compound	symmetry	case	method	remark	top optical phonon [cm-1]
ordered InP$_{0.8}$As$_{0.2}$	R3m, rhombohedral	-	PBE	without LO-TO splitting	315
tungsten aluminum nitride (WAlN$_{2}$)	P3m1, trigonal	-	MACE-MPA-0 (machine-learned potential)	without LO-TO splitting	654
barium silver nickel phosphide (BaAgNiP$_{2}$)	I$\bar{4}$m2, tetragonal	-	LDA	without LO-TO splitting	345
C	R$\bar{3}$m, rhombohedral	atomically thin sheet, 1 layer	LDA	doubtful: differences from other cells or methods may come from unequal k-meshes, smearings or other settings; without LO-TO splitting	1614
HfS$_{4}$Se$_{4}$Sn$_{3}$	Pm, monoclinic	-	PET-OMat-S+D3(BJ) (machine-learned potential)	without LO-TO splitting	310
MoS$_{5}$TeW$_{2}$	Cm, monoclinic	-	PET-OMAD-S+D3(BJ) (machine-learned potential)	without LO-TO splitting	440
IrCuAl4	R-3m	-	PET-OMAD-S (machine-learned potential)	without LO-TO splitting	310
BiSbSeTe$_{2}$	R3m, rhombohedral	-	PBE+D3(BJ)	without LO-TO splitting	170
palladium platinum silicide (PdPtSi$_{2}$)	Pmn2$_{1}$, orthorhombic	-	MACE-MPA-0 (machine-learned potential)	without LO-TO splitting	349
ordered InP$_{0.4}$As$_{0.6}$	R3m, rhombohedral	-	MACE-MPA-0+D3(BJ) (machine-learned potential)	without LO-TO splitting	328
As$_{4}$Ga$_{4}$InSb	R3m, rhombohedral	-	PET-OMat-S+D3(BJ) (machine-learned potential)	without LO-TO splitting	261
Pb$_{6}$SeTe$_{5}$	P$\bar{3}$m1, trigonal	-	MACE-MPA-0 (machine-learned potential)	without LO-TO splitting	148